Task: estimate the GFN1-xTB (tight binding) result for Ru6Rh (C2/m).
Answer: volume 14.1 Å³ per atom

Q: What does BEEF-vdW give for Mg4Pt2PdAu (R-3m) (remark: doubtful: it includes the strain energy of another functional's geometry)?
A: The formation energy is -0.73 eV per atom.

Q: What does BLYP give for Au2PdHf (Pmmn) (remark: doubtful: it includes the strain energy of another functional's geometry)?
A: The formation energy is -0.56 eV per atom.

Task: estimate the HSE03 result for a (100)-oriented Ag3AuLa3 surface (Imm2) (9.3 Å film).
Answer: work function 3.09 eV

Q: What does DFT (LDA) give for Sc6As5Se (C2/m)?
A: The calculated band gap is 0.00 eV.

Task: estimate the HISS result for Cu substituting for Ni (site 2 of 7) in PtNi7Ge5Si3 (Pm) (1 in 14).
Answer: density of states within about 0.4 eV of the Fermi level 0.217 states/eV per atom

Task: estimate the DFT (PBEsol) result for CuYMgP2 (P3m1).
Answer: elastic constant C33 99.53 GPa, elastic constant C44 48.60 GPa, Poisson's ratio (Hill average) 0.246, longitudinal speed of sound in a polycrystal 5.868 km/s, transverse speed of sound in a polycrystal 3.405 km/s and elastic Debye temperature 426.3 K

Q: What does DFT (r2SCAN) give for zinc incorporated on the tantalum sublattice (ZnTa) in anti-CdI2-type Ta2C (1 in 18)?
A: The lattice constant a is 3.107 Å, the lattice constant c is 4.938 Å, the mean distance from the doped site to its 3 nearest neighbours is 2.401 Å and the change in volume per atom is -0.292 %.